Relaxed structures from a DFT study of these cases:
- Si on Ga's site with added H near the interface of pseudomorphic Al0.25Ga0.75N on GaN(0001)
- Si on Ga's site near the interface of pseudomorphic Al0.25Ga0.75N on GaN(0001)

They can include metastable forms and reference structures, such as a clean host or a free molecule. Learned potentials proposed many of the starting structures, and made any amorphous part.

A periodic cell (Al20Ga139N160Si, charge -1), relaxed in HSE06:
320
Lattice="12.7344 0 0 0 11.0283 0 0 0 25.7721" pbc="T T T"
N 3.183 1.838 0.666
N 6.365 1.84 0.712
N 9.55 1.838 0.667
N 12.732 1.84 0.711
N 1.589 4.594 0.714
N 4.776 4.594 0.712
N 7.956 4.594 0.71
N 11.144 4.594 0.712
N -0.001 7.351 0.666
N 3.182 7.353 0.711
N 6.365 7.353 0.667
N 9.55 7.355 0.712
N 1.593 10.108 0.712
N 4.773 10.109 0.711
N 7.96 10.107 0.712
N 11.139 10.108 0.711
Ga 1.596 0.923 1.333
Ga 4.769 0.921 1.338
Ga 7.963 0.922 1.337
Ga 11.137 0.921 1.338
Ga 3.183 3.67 1.338
Ga 6.366 3.676 1.349
Ga 9.55 3.671 1.336
Ga 1.586 6.436 1.338
Ga 4.779 6.436 1.338
Ga 7.953 6.436 1.335
Ga 11.147 6.436 1.338
Ga 3.184 9.189 1.346
Ga 6.366 9.185 1.338
Ga 12.732 9.183 1.333
Ga 12.733 3.675 1.351
Ga 9.55 9.19 1.351
N 1.593 0.921 3.291
N 4.771 0.919 3.299
N 7.96 0.92 3.293
N 11.142 0.918 3.299
N -0.001 3.673 3.305
N 3.183 3.671 3.296
N 6.366 3.677 3.301
N 9.551 3.675 3.293
N 1.589 6.436 3.299
N 4.774 6.435 3.296
N 7.957 6.435 3.292
N 11.146 6.435 3.296
N 3.185 9.189 3.299
N 6.365 9.189 3.296
N 9.552 9.191 3.305
N 12.732 9.187 3.291
Ga 0.001 1.835 3.935
Ga 3.181 1.836 3.938
Ga 6.367 1.838 3.93
Ga 9.549 1.839 3.934
Ga 1.592 4.595 3.93
Ga 4.773 4.595 3.933
Ga 7.959 4.596 3.931
Ga 11.141 4.595 3.933
Ga -0.001 7.354 3.938
Ga 3.183 7.353 3.935
Ga 6.367 7.351 3.935
Ga 9.55 7.35 3.931
Ga 1.59 10.109 3.911
Ga 4.774 10.108 3.935
Ga 7.957 10.11 3.933
Ga 11.144 10.108 3.935
N 0.007 1.829 5.903
N 3.173 1.83 5.905
N 6.364 1.838 5.888
N 9.55 1.839 5.89
N 1.591 4.596 5.889
N 4.769 4.596 5.892
N 7.958 4.596 5.888
N 11.146 4.596 5.892
N 0.001 7.364 5.905
N 3.179 7.363 5.903
N 6.365 7.351 5.891
N 9.55 7.351 5.889
N 1.59 10.109 5.869
N 4.764 10.105 5.904
N 7.957 10.108 5.893
N 11.152 10.105 5.904
Ga 1.59 0.898 6.52
Ga 4.778 0.92 6.524
Ga 7.957 0.92 6.525
Ga 11.138 0.92 6.525
Ga 0.002 3.674 6.525
Ga 3.179 3.674 6.525
Ga 6.366 3.679 6.525
Ga 9.55 3.679 6.525
Ga 1.591 6.429 6.525
Ga 4.773 6.435 6.526
Ga 7.958 6.433 6.526
Ga 11.141 6.435 6.526
Ga 0.016 9.201 6.52
Ga 3.165 9.2 6.519
Ga 6.365 9.187 6.526
Ga 9.551 9.187 6.526
N 1.592 0.759 8.534
N 4.776 0.918 8.481
N 7.958 0.92 8.482
N 11.142 0.918 8.481
N 0.013 3.648 8.487
N 3.17 3.649 8.484
N 6.362 3.684 8.485
N 9.556 3.684 8.483
N 1.592 6.426 8.482
N 7.959 6.439 8.483
N 4.755 6.451 8.485
N 11.163 6.451 8.485
N 6.344 9.192 8.485
N 9.574 9.191 8.488
N 0.136 9.268 8.535
N 3.047 9.268 8.537
Ga 3.192 1.817 9.127
Ga 6.37 1.843 9.121
Ga 9.546 1.845 9.119
Ga 12.725 1.816 9.13
Ga 1.592 4.585 9.126
Ga 4.764 4.595 9.12
Ga 7.96 4.6 9.121
Ga 11.151 4.595 9.12
Ga 9.554 7.35 9.124
Ga 0.021 7.352 9.127
Ga 3.162 7.351 9.13
Ga 6.363 7.351 9.122
Si 1.591 10.108 9.12
Ga 4.768 10.126 9.129
Ga 7.957 10.111 9.119
Ga 11.152 10.126 9.129
N 1.588 10.11 10.91
N 3.182 1.834 11.072
N 6.365 1.836 11.079
N 9.549 1.839 11.073
N 12.732 1.83 11.078
N 1.592 4.595 11.081
N 4.768 4.597 11.077
N 7.96 4.598 11.079
N 11.142 4.596 11.077
N 9.55 7.349 11.08
N 0.002 7.353 11.072
N 3.178 7.35 11.077
N 6.364 7.352 11.075
N 4.774 10.113 11.077
N 7.955 10.111 11.076
N 11.146 10.113 11.077
Ga 1.593 0.925 11.695
Ga 4.778 0.923 11.722
Ga 7.959 0.921 11.717
Ga 11.133 0.923 11.722
Ga 3.183 3.675 11.719
Ga 6.366 3.678 11.705
Ga 9.549 3.676 11.717
Ga 12.732 3.677 11.707
Ga 1.588 6.428 11.723
Ga 4.778 6.432 11.717
Ga 7.955 6.434 11.719
Ga 11.141 6.432 11.717
Ga 3.188 9.187 11.682
Ga 6.369 9.186 11.717
Ga 9.546 9.188 11.705
Ga 12.727 9.184 11.694
N 3.172 9.196 13.626
N 1.622 0.923 13.651
N 4.745 0.936 13.678
N 7.989 0.937 13.679
N 11.111 0.936 13.679
N 3.182 3.638 13.678
N 9.551 3.642 13.679
N 0.001 3.673 13.654
N 6.366 3.677 13.655
N 1.561 6.449 13.679
N 4.803 6.452 13.678
N 7.928 6.451 13.68
N 11.174 6.452 13.677
N 0.01 9.161 13.651
N 6.365 9.155 13.678
N 9.552 9.19 13.653
Ga 0 1.837 14.288
Al 3.182 1.834 14.274
Ga 6.368 1.841 14.295
Al 9.549 1.839 14.281
Ga 1.589 4.591 14.295
Ga 4.776 4.593 14.294
Ga 7.956 4.594 14.294
Ga 11.144 4.594 14.294
Al 0.001 7.354 14.273
Ga 3.182 7.357 14.287
Al 6.366 7.352 14.28
Ga 9.55 7.354 14.294
Ga 1.593 10.107 14.296
Ga 4.77 10.107 14.287
Ga 7.96 10.109 14.293
Ga 11.142 10.108 14.288
N 3.179 1.836 16.168
N 9.55 1.838 16.175
N 0.001 1.871 16.245
N -0.001 7.356 16.168
N 3.182 7.391 16.244
N 6.365 7.352 16.174
N 1.621 10.091 16.247
N 4.74 10.09 16.244
N 11.113 10.09 16.245
N 6.365 1.873 16.252
N 1.56 4.578 16.251
N 4.803 4.577 16.251
N 7.927 4.577 16.252
N 11.172 4.578 16.251
N 9.55 7.387 16.251
N 7.988 10.091 16.251
Ga 4.765 0.922 16.849
Ga 11.135 0.922 16.849
Al -0.001 3.675 16.847
Al 6.365 3.676 16.849
Ga 1.583 6.439 16.849
Ga 11.149 6.438 16.85
Al 3.182 9.19 16.849
Ga 6.365 9.182 16.85
Al 9.55 9.19 16.846
Ga 1.597 0.923 16.853
Ga 7.965 0.923 16.852
Ga 3.182 3.666 16.85
Ga 9.549 3.668 16.852
Ga 4.78 6.438 16.85
Ga 7.95 6.437 16.852
Ga 12.732 9.182 16.853
N -0.001 3.675 18.739
N 6.366 3.676 18.741
N 3.182 9.19 18.739
N 9.55 9.191 18.739
N 1.623 0.937 18.809
N 4.741 0.937 18.807
N 7.99 0.938 18.809
N 11.109 0.937 18.807
N 3.182 3.637 18.808
N 9.55 3.638 18.81
N 1.558 6.452 18.807
N 4.806 6.452 18.808
N 7.925 6.452 18.81
N 11.175 6.452 18.808
N -0.001 9.152 18.809
N 6.365 9.153 18.808
Al 3.183 1.838 19.411
Ga 6.366 1.845 19.411
Al 9.55 1.838 19.41
Ga 12.733 1.846 19.412
Ga 1.584 4.591 19.41
Ga 4.78 4.591 19.411
Ga 7.951 4.591 19.412
Ga 11.149 4.591 19.411
Al -0.001 7.352 19.411
Ga 3.182 7.36 19.412
Al 6.366 7.352 19.41
Ga 9.55 7.36 19.411
Ga 1.597 10.105 19.413
Ga 4.767 10.105 19.412
Ga 7.965 10.105 19.411
Ga 11.134 10.105 19.412
N 3.182 1.838 21.299
N 9.55 1.838 21.299
N -0.001 7.352 21.299
N 6.366 7.352 21.299
N -0.001 1.875 21.369
N 6.366 1.875 21.369
N 1.558 4.576 21.368
N 4.806 4.576 21.369
N 7.925 4.576 21.37
N 11.174 4.576 21.369
N 3.182 7.389 21.369
N 9.55 7.39 21.369
N 1.623 10.09 21.37
N 4.742 10.09 21.369
N 7.99 10.09 21.369
N 11.109 10.09 21.369
Ga 1.598 0.923 21.973
Ga 4.767 0.923 21.973
Ga 7.965 0.923 21.973
Ga 11.133 0.923 21.973
Al -0.001 3.676 21.974
Ga 3.182 3.667 21.973
Al 6.366 3.676 21.973
Ga 9.55 3.667 21.973
Ga 1.583 6.437 21.973
Ga 4.782 6.437 21.973
Ga 7.95 6.438 21.973
Ga 11.149 6.437 21.973
Al 3.182 9.19 21.974
Ga 6.366 9.181 21.973
Al 9.549 9.19 21.974
Ga 12.733 9.181 21.973
N 1.625 0.939 23.929
N 4.74 0.939 23.928
N 7.992 0.939 23.928
N 11.107 0.939 23.928
N 3.182 3.636 23.928
N 9.55 3.636 23.928
N -0.001 3.676 23.866
N 6.366 3.676 23.865
N 1.556 6.452 23.928
N 4.809 6.453 23.928
N 7.923 6.453 23.928
N 11.176 6.453 23.928
N -0.001 9.15 23.929
N 3.183 9.19 23.866
N 6.366 9.15 23.928
N 9.55 9.19 23.865
Al 3.183 1.838 24.54
Ga 6.366 1.843 24.532
Al 9.55 1.838 24.541
Ga 12.733 1.843 24.531
Ga 1.586 4.592 24.533
Ga 4.779 4.592 24.532
Ga 7.953 4.592 24.531
Ga 11.146 4.592 24.532
Al -0.001 7.351 24.54
Ga 3.183 7.356 24.531
Al 6.366 7.352 24.541
Ga 9.55 7.357 24.532
Ga 1.595 10.106 24.531
Ga 4.77 10.107 24.531
Ga 7.962 10.106 24.532
Ga 11.136 10.107 24.531

A periodic cell (Al20Ga139N160Si, net moment 1 μB), relaxed in HSE06:
320
Lattice="12.7344 0 0 0 11.0283 0 0 0 25.7721" pbc="T T T"
N 3.183 1.838 0.668
N 6.365 1.839 0.713
N 9.55 1.837 0.668
N 12.732 1.84 0.712
N 1.588 4.594 0.715
N 4.775 4.594 0.713
N 7.955 4.593 0.711
N 11.144 4.594 0.713
N -0.001 7.351 0.668
N 3.182 7.353 0.712
N 6.365 7.352 0.668
N 9.55 7.354 0.713
N 1.592 10.108 0.713
N 4.772 10.108 0.713
N 7.959 10.107 0.713
N 11.139 10.108 0.712
Ga 1.595 0.923 1.331
Ga 4.769 0.921 1.337
Ga 7.962 0.921 1.334
Ga 11.137 0.921 1.336
Ga 3.183 3.669 1.336
Ga 6.366 3.676 1.347
Ga 9.549 3.67 1.334
Ga 12.732 3.675 1.349
Ga 1.586 6.436 1.336
Ga 4.778 6.435 1.335
Ga 7.953 6.436 1.333
Ga 11.146 6.435 1.335
Ga 3.184 9.189 1.345
Ga 6.365 9.184 1.336
Ga 9.549 9.19 1.349
Ga 12.731 9.183 1.331
N 1.592 0.921 3.292
N 4.77 0.918 3.3
N 7.959 0.919 3.294
N 11.141 0.918 3.299
N 3.182 3.671 3.297
N 6.365 3.676 3.301
N 9.55 3.674 3.293
N 12.733 3.673 3.305
N 1.588 6.435 3.299
N 4.773 6.434 3.297
N 7.956 6.434 3.292
N 11.146 6.434 3.297
N 3.184 9.189 3.3
N 6.364 9.188 3.297
N 9.551 9.191 3.305
N 12.731 9.187 3.292
Ga 0.001 1.835 3.932
Ga 3.18 1.836 3.935
Ga 6.366 1.838 3.927
Ga 9.549 1.839 3.93
Ga 1.591 4.595 3.928
Ga 4.773 4.595 3.929
Ga 7.959 4.596 3.927
Ga 11.141 4.595 3.929
Ga 9.549 7.35 3.928
Ga 3.182 7.353 3.932
Ga 6.366 7.351 3.932
Ga 12.733 7.354 3.935
Ga 1.589 10.109 3.909
Ga 4.773 10.108 3.932
Ga 7.957 10.11 3.93
Ga 11.144 10.108 3.932
N 0.007 1.829 5.903
N 3.172 1.829 5.904
N 6.364 1.838 5.887
N 9.55 1.838 5.889
N 1.59 4.595 5.888
N 4.768 4.596 5.891
N 7.958 4.595 5.886
N 11.145 4.595 5.891
N 0.001 7.363 5.904
N 3.179 7.363 5.903
N 6.364 7.351 5.89
N 9.55 7.35 5.888
N 1.589 10.109 5.868
N 4.763 10.105 5.903
N 7.957 10.108 5.892
N 11.151 10.105 5.903
Ga 1.59 0.897 6.516
Ga 4.778 0.92 6.52
Ga 7.957 0.92 6.521
Ga 11.137 0.92 6.521
Ga 0.001 3.673 6.522
Ga 3.179 3.674 6.521
Ga 6.365 3.678 6.521
Ga 9.549 3.678 6.522
Ga 1.59 6.429 6.521
Ga 4.773 6.435 6.522
Ga 7.958 6.432 6.521
Ga 11.141 6.434 6.522
Ga 0.016 9.2 6.516
Ga 3.164 9.2 6.515
Ga 6.364 9.187 6.522
Ga 9.55 9.187 6.522
N 1.59 0.759 8.531
N 4.774 0.918 8.477
N 7.957 0.919 8.479
N 11.14 0.917 8.478
N 0.011 3.647 8.484
N 3.168 3.648 8.481
N 6.36 3.683 8.482
N 9.554 3.683 8.479
N 1.59 6.425 8.479
N 7.958 6.439 8.48
N 11.162 6.45 8.482
N 4.752 6.451 8.482
N 6.343 9.191 8.482
N 9.572 9.191 8.484
N 0.135 9.267 8.531
N 3.046 9.267 8.534
Ga 3.191 1.817 9.123
Ga 6.368 1.843 9.117
Ga 9.545 1.844 9.115
Ga 12.723 1.815 9.126
Ga 1.591 4.584 9.122
Ga 4.762 4.595 9.116
Ga 7.958 4.6 9.117
Ga 11.149 4.594 9.116
Ga 9.553 7.349 9.12
Ga 0.02 7.351 9.123
Ga 3.16 7.35 9.126
Ga 6.362 7.351 9.118
Si 1.589 10.108 9.116
Ga 4.766 10.126 9.125
Ga 7.956 10.11 9.115
Ga 11.15 10.125 9.125
N 1.588 10.109 10.906
N 3.181 1.833 11.066
N 6.364 1.836 11.073
N 9.549 1.839 11.068
N 12.732 1.83 11.072
N 1.592 4.594 11.075
N 4.767 4.596 11.071
N 7.959 4.597 11.073
N 11.142 4.596 11.071
N 3.177 7.35 11.071
N 9.55 7.348 11.075
N 0.002 7.353 11.066
N 6.364 7.351 11.069
N 4.773 10.112 11.071
N 7.954 10.11 11.071
N 11.146 10.112 11.072
Ga 1.591 0.925 11.691
Ga 4.777 0.922 11.718
Ga 7.958 0.92 11.714
Ga 11.132 0.923 11.718
Ga 3.182 3.674 11.715
Ga 6.365 3.677 11.702
Ga 9.548 3.675 11.713
Ga 12.731 3.676 11.704
Ga 1.588 6.428 11.719
Ga 4.777 6.432 11.714
Ga 7.955 6.433 11.715
Ga 11.14 6.432 11.714
Ga 3.188 9.186 11.678
Ga 6.368 9.185 11.713
Ga 9.545 9.187 11.702
Ga 12.726 9.184 11.691
N 1.621 0.923 13.645
N 0 3.673 13.648
N 6.365 3.677 13.648
N 0.009 9.16 13.645
N 3.171 9.196 13.62
N 9.551 9.19 13.647
N 4.744 0.936 13.671
N 7.987 0.936 13.672
N 11.11 0.936 13.672
N 3.181 3.638 13.671
N 9.55 3.642 13.672
N 1.56 6.449 13.672
N 4.802 6.451 13.671
N 7.927 6.451 13.673
N 11.174 6.451 13.671
N 6.364 9.155 13.671
Ga -0.001 1.836 14.285
Al 3.181 1.834 14.27
Ga 6.367 1.841 14.292
Al 9.548 1.839 14.278
Ga 1.589 4.591 14.292
Ga 4.775 4.593 14.291
Ga 7.955 4.594 14.291
Ga 11.143 4.593 14.291
Al 0 7.353 14.27
Ga 3.181 7.356 14.284
Al 6.365 7.351 14.277
Ga 9.549 7.353 14.291
Ga 1.592 10.107 14.293
Ga 4.769 10.107 14.284
Ga 7.959 10.109 14.291
Ga 11.141 10.107 14.285
N 3.178 1.836 16.163
N 9.549 1.838 16.17
N 0.001 1.871 16.24
N 6.364 1.872 16.246
N 1.56 4.578 16.245
N 4.803 4.577 16.245
N 7.926 4.577 16.246
N 11.172 4.577 16.245
N 3.181 7.391 16.239
N 6.365 7.352 16.169
N 9.549 7.387 16.245
N 12.733 7.356 16.163
N 1.62 10.091 16.241
N 4.74 10.09 16.239
N 7.987 10.091 16.245
N 11.113 10.09 16.239
Ga 4.764 0.922 16.847
Ga 11.134 0.922 16.847
Ga 3.181 3.666 16.848
Al 6.365 3.676 16.846
Al 12.733 3.675 16.844
Ga 1.583 6.439 16.846
Ga 4.78 6.438 16.848
Ga 7.95 6.437 16.85
Ga 11.149 6.438 16.848
Al 3.182 9.19 16.847
Ga 6.364 9.181 16.848
Al 9.549 9.19 16.844
Ga 1.597 0.923 16.851
Ga 7.964 0.923 16.85
Ga 9.549 3.668 16.85
Ga 12.732 9.181 16.851
N 6.365 3.676 18.737
N 12.733 3.675 18.735
N 3.181 9.19 18.736
N 9.55 9.19 18.736
N 1.623 0.937 18.805
N 4.74 0.937 18.803
N 7.99 0.938 18.806
N 11.109 0.937 18.804
N 3.182 3.637 18.804
N 9.549 3.638 18.806
N 1.558 6.452 18.803
N 4.805 6.452 18.804
N 7.925 6.452 18.806
N 11.175 6.452 18.804
N -0.001 9.152 18.805
N 6.365 9.153 18.804
Al 3.182 1.837 19.41
Ga 6.365 1.845 19.41
Al 9.549 1.838 19.409
Ga 12.732 1.845 19.411
Ga 1.583 4.591 19.409
Ga 4.78 4.591 19.41
Ga 7.95 4.591 19.411
Ga 11.148 4.591 19.41
Al -0.001 7.352 19.409
Ga 3.182 7.359 19.41
Al 6.365 7.352 19.409
Ga 9.55 7.36 19.41
Ga 1.597 10.105 19.412
Ga 4.767 10.105 19.41
Ga 7.964 10.105 19.41
Ga 11.134 10.105 19.411
N 3.182 1.838 21.298
N 9.55 1.837 21.298
N -0.001 7.352 21.298
N 6.365 7.352 21.298
N 6.365 1.875 21.367
N 12.733 1.875 21.368
N 1.558 4.576 21.367
N 4.806 4.576 21.367
N 7.925 4.576 21.368
N 11.174 4.576 21.367
N 3.182 7.389 21.368
N 9.55 7.389 21.367
N 1.623 10.09 21.369
N 4.741 10.09 21.368
N 7.99 10.09 21.367
N 11.109 10.09 21.368
Ga 1.598 0.923 21.972
Ga 4.766 0.923 21.972
Ga 7.965 0.923 21.971
Ga 11.133 0.923 21.971
Ga 3.182 3.667 21.971
Al 6.365 3.676 21.972
Ga 9.549 3.667 21.971
Al 12.733 3.676 21.972
Ga 1.583 6.437 21.971
Ga 4.782 6.437 21.971
Ga 7.95 6.437 21.971
Ga 11.149 6.437 21.971
Al 3.182 9.19 21.973
Ga 6.366 9.181 21.971
Al 9.549 9.19 21.972
Ga 12.733 9.181 21.972
N 1.625 0.939 23.929
N 4.739 0.938 23.928
N 7.992 0.938 23.929
N 11.107 0.938 23.928
N 3.182 3.636 23.928
N 9.55 3.636 23.928
N 6.365 3.675 23.866
N 12.733 3.676 23.866
N 1.556 6.452 23.928
N 4.808 6.452 23.928
N 7.923 6.453 23.928
N 11.175 6.452 23.928
N 3.182 9.19 23.867
N 6.366 9.15 23.928
N 9.549 9.19 23.866
N 12.733 9.15 23.929
Al 3.183 1.838 24.539
Ga 6.365 1.843 24.531
Al 9.549 1.837 24.539
Ga 12.732 1.843 24.53
Ga 1.586 4.592 24.531
Ga 4.778 4.592 24.53
Ga 7.953 4.592 24.529
Ga 11.146 4.592 24.53
Ga 3.182 7.356 24.53
Al 6.365 7.352 24.54
Ga 9.55 7.357 24.53
Al 12.733 7.351 24.539
Ga 1.595 10.106 24.53
Ga 4.77 10.107 24.53
Ga 7.962 10.106 24.53
Ga 11.136 10.107 24.53

A periodic cell (Al20Ga139HN160Si), relaxed in r2SCAN:
321
Lattice="12.7344 0 0 0 11.0283 0 0 0 25.7721" pbc="T T T"
N 3.183 1.836 0.665
N 6.366 1.839 0.714
N 9.55 1.837 0.669
N 12.733 1.838 0.71
N 1.589 4.59 0.716
N 4.775 4.591 0.714
N 7.956 4.593 0.714
N 11.144 4.591 0.714
N -0.001 7.348 0.666
N 6.366 7.35 0.667
N 3.183 7.35 0.711
N 9.55 7.351 0.712
N 1.592 10.107 0.71
N 4.774 10.108 0.712
N 7.96 10.107 0.711
N 11.138 10.108 0.712
Ga 1.596 0.922 1.333
Ga 4.768 0.922 1.339
Ga 7.963 0.92 1.338
Ga 11.137 0.922 1.339
Ga 3.183 3.666 1.341
Ga 9.55 3.669 1.34
Ga 1.586 6.433 1.338
Ga 4.779 6.433 1.339
Ga 7.953 6.435 1.339
Ga 11.147 6.433 1.339
Ga 3.184 9.187 1.343
Ga 6.367 9.182 1.336
Ga 9.549 9.188 1.348
Ga 12.732 9.181 1.332
Ga 6.366 3.675 1.352
Ga 12.732 3.671 1.353
N 1.593 0.918 3.287
N 4.77 0.921 3.296
N 7.96 0.918 3.294
N 11.142 0.921 3.296
N 3.184 3.664 3.299
N 6.365 3.676 3.304
N 9.55 3.674 3.296
N 12.732 3.666 3.306
N 1.589 6.43 3.295
N 4.775 6.429 3.295
N 7.956 6.433 3.295
N 11.144 6.429 3.295
N 3.186 9.187 3.293
N 6.368 9.184 3.292
N 9.548 9.186 3.299
N 12.729 9.184 3.286
Ga 0.006 1.827 3.945
Ga 3.176 1.828 3.948
Ga 6.366 1.837 3.932
Ga 9.55 1.838 3.935
Ga 1.592 4.587 3.929
Ga 4.771 4.592 3.938
Ga 7.959 4.595 3.934
Ga 11.143 4.592 3.938
Ga 3.183 7.35 3.93
Ga 6.365 7.348 3.937
Ga 9.551 7.347 3.934
Ga 12.733 7.351 3.934
Ga 1.59 10.107 3.908
Ga 4.779 10.109 3.923
Ga 7.957 10.107 3.931
Ga 11.139 10.109 3.923
N 0.016 1.813 5.909
N 3.166 1.814 5.911
N 6.366 1.841 5.887
N 9.55 1.841 5.889
N 1.591 4.58 5.879
N 4.765 4.591 5.895
N 7.958 4.596 5.889
N 11.15 4.591 5.895
N 6.362 7.347 5.892
N 9.554 7.346 5.89
N 0 7.359 5.889
N 3.182 7.358 5.887
N 1.591 10.097 5.851
N 4.783 10.111 5.876
N 7.958 10.108 5.888
N 11.134 10.111 5.876
Ga 4.779 0.918 6.524
Ga 7.957 0.92 6.524
Ga 11.137 0.918 6.524
Ga 0.006 3.659 6.53
Ga 3.175 3.659 6.53
Ga 6.364 3.68 6.527
Ga 9.552 3.68 6.527
Ga 1.591 6.42 6.51
Ga 4.764 6.433 6.536
Ga 7.958 6.433 6.527
Ga 11.151 6.433 6.536
Ga -0.001 9.206 6.494
Ga 3.183 9.206 6.493
Ga 6.366 9.187 6.52
Ga 9.55 9.186 6.52
Ga 1.59 0.861 6.569
N 1.591 6.381 8.443
N 0.032 9.292 8.449
N 4.788 0.93 8.476
N 7.957 0.924 8.479
N 11.128 0.929 8.476
N 0.012 3.621 8.487
N 3.169 3.621 8.485
N 6.362 3.69 8.483
N 9.553 3.69 8.481
N 4.74 6.448 8.489
N 7.958 6.442 8.481
N 11.175 6.448 8.489
N 6.359 9.19 8.476
N 9.557 9.189 8.479
N 3.15 9.292 8.45
N 1.591 0.678 8.562
Ga 0.017 1.77 9.125
Ga 3.165 1.772 9.123
Ga 6.369 1.851 9.117
Ga 9.547 1.852 9.115
Ga 1.592 4.57 9.111
Ga 4.752 4.595 9.115
Ga 7.959 4.606 9.118
Ga 11.162 4.594 9.115
Ga 6.351 7.348 9.115
Ga 9.564 7.346 9.117
Ga 0.064 7.393 9.131
Ga 3.117 7.392 9.133
Ga 4.784 10.133 9.106
Ga 7.957 10.11 9.113
Ga 11.134 10.133 9.107
Si 1.59 9.877 9.192
H 1.592 8.4 9.768
N 1.589 10.178 10.996
N 3.188 1.848 11.07
N 6.367 1.838 11.072
N 9.548 1.84 11.067
N 12.728 1.845 11.076
N 1.593 4.602 11.07
N 4.775 4.598 11.071
N 7.96 4.599 11.074
N 11.136 4.597 11.071
N 3.208 7.343 11.098
N 12.707 7.345 11.093
N 6.369 7.355 11.067
N 9.546 7.352 11.072
N 4.772 10.115 11.063
N 7.956 10.112 11.069
N 11.148 10.115 11.064
Ga 4.774 0.924 11.712
Ga 7.959 0.921 11.709
Ga 11.138 0.924 11.712
Ga 1.592 0.954 11.708
Ga 3.185 3.684 11.708
Ga 6.366 3.678 11.699
Ga 9.549 3.676 11.71
Ga 12.731 3.686 11.697
Ga 1.589 6.442 11.709
Ga 4.788 6.431 11.718
Ga 7.956 6.438 11.71
Ga 11.131 6.431 11.718
Ga 0.002 9.19 11.701
Ga 3.179 9.192 11.69
Ga 6.364 9.19 11.706
Ga 9.551 9.191 11.695
N 6.366 3.679 13.647
N 12.732 3.681 13.646
N 3.175 9.201 13.634
N 9.551 9.193 13.644
N 1.621 0.943 13.667
N 4.744 0.94 13.67
N 7.989 0.939 13.669
N 11.11 0.94 13.67
N 3.183 3.645 13.67
N 9.549 3.643 13.671
N 1.56 6.454 13.671
N 4.809 6.452 13.679
N 7.926 6.454 13.671
N 11.168 6.452 13.678
N 0.006 9.165 13.658
N 6.364 9.158 13.667
Al 3.183 1.843 14.273
Ga 6.367 1.842 14.287
Al 9.549 1.841 14.274
Ga 12.732 1.844 14.286
Ga 1.59 4.599 14.286
Ga 4.775 4.597 14.29
Ga 7.957 4.598 14.287
Ga 11.141 4.597 14.29
Ga 3.183 7.357 14.28
Al 6.367 7.355 14.277
Ga 9.548 7.356 14.289
Al 12.733 7.356 14.267
Ga 1.591 10.119 14.29
Ga 4.772 10.113 14.283
Ga 7.958 10.112 14.285
Ga 11.142 10.113 14.283
N 3.182 1.841 16.167
N 9.55 1.84 16.168
N -0.001 1.877 16.242
N 6.366 1.876 16.243
N 1.559 4.58 16.243
N 4.805 4.579 16.245
N 7.927 4.58 16.244
N 11.172 4.579 16.245
N 3.183 7.393 16.238
N 6.367 7.356 16.17
N 9.549 7.391 16.245
N 12.733 7.358 16.163
N 1.622 10.095 16.243
N 4.742 10.093 16.239
N 7.989 10.094 16.241
N 11.111 10.093 16.24
Ga 1.597 0.927 16.848
Ga 4.768 0.925 16.846
Ga 7.964 0.925 16.847
Ga 11.135 0.925 16.847
Al -0.001 3.679 16.844
Ga 3.182 3.672 16.848
Al 6.366 3.678 16.844
Ga 9.549 3.671 16.849
Ga 1.584 6.441 16.844
Ga 4.78 6.44 16.846
Ga 7.952 6.439 16.849
Ga 11.148 6.44 16.846
Al 3.182 9.193 16.843
Ga 6.366 9.186 16.847
Al 9.549 9.193 16.843
Ga 12.733 9.186 16.848
N -0.001 3.678 18.735
N 6.366 3.678 18.736
N 3.182 9.192 18.734
N 9.55 9.193 18.735
N 1.624 0.94 18.804
N 4.741 0.939 18.803
N 7.991 0.94 18.804
N 11.108 0.939 18.804
N 3.182 3.639 18.805
N 9.549 3.639 18.805
N 1.558 6.454 18.802
N 4.807 6.454 18.803
N 7.925 6.454 18.805
N 11.175 6.454 18.803
N -0.001 9.154 18.804
N 6.366 9.154 18.804
Al 3.183 1.84 19.408
Ga 6.366 1.846 19.41
Al 9.55 1.839 19.408
Ga 12.733 1.846 19.41
Ga 1.585 4.594 19.409
Ga 4.78 4.594 19.409
Ga 7.952 4.593 19.41
Ga 11.147 4.594 19.409
Al -0.001 7.354 19.408
Ga 3.182 7.36 19.409
Al 6.366 7.354 19.408
Ga 9.55 7.36 19.409
Ga 1.596 10.108 19.41
Ga 4.768 10.107 19.41
Ga 7.963 10.108 19.41
Ga 11.136 10.107 19.41
N 3.183 1.839 21.297
N 9.55 1.839 21.297
N -0.001 7.353 21.297
N 6.366 7.353 21.297
N -0.001 1.877 21.367
N 6.366 1.877 21.367
N 1.558 4.577 21.366
N 4.807 4.577 21.367
N 7.925 4.576 21.368
N 11.174 4.577 21.367
N 3.182 7.391 21.367
N 9.55 7.391 21.367
N 1.624 10.091 21.367
N 4.741 10.091 21.367
N 7.991 10.091 21.367
N 11.108 10.091 21.367
Ga 1.597 0.923 21.971
Ga 4.768 0.923 21.972
Ga 7.964 0.923 21.972
Ga 11.135 0.923 21.972
Al -0.001 3.677 21.972
Ga 3.182 3.669 21.972
Al 6.366 3.676 21.973
Ga 9.55 3.669 21.973
Ga 1.584 6.437 21.972
Ga 4.781 6.437 21.972
Ga 7.951 6.437 21.972
Ga 11.148 6.437 21.972
Al 3.183 9.19 21.972
Ga 6.366 9.183 21.972
Al 9.55 9.19 21.973
Ga 12.733 9.183 21.972
N 1.625 0.939 23.928
N 4.74 0.939 23.928
N 7.993 0.939 23.929
N 11.106 0.939 23.928
N 3.182 3.636 23.928
N 9.55 3.635 23.929
N -0.001 3.676 23.865
N 6.366 3.676 23.866
N 1.556 6.451 23.928
N 4.809 6.452 23.928
N 7.923 6.452 23.928
N 11.176 6.452 23.928
N 6.366 9.149 23.928
N 12.733 9.149 23.928
N 3.183 9.189 23.865
N 9.549 9.189 23.865
Al 3.183 1.838 24.539
Ga 6.366 1.842 24.533
Al 9.55 1.838 24.542
Ga 12.733 1.842 24.53
Ga 1.587 4.591 24.534
Ga 4.778 4.592 24.533
Ga 7.954 4.592 24.533
Ga 11.146 4.592 24.533
Al -0.001 7.35 24.54
Ga 3.183 7.355 24.531
Al 6.366 7.351 24.54
Ga 9.55 7.355 24.532
Ga 1.594 10.106 24.53
Ga 4.771 10.107 24.531
Ga 7.962 10.107 24.531
Ga 11.137 10.107 24.531
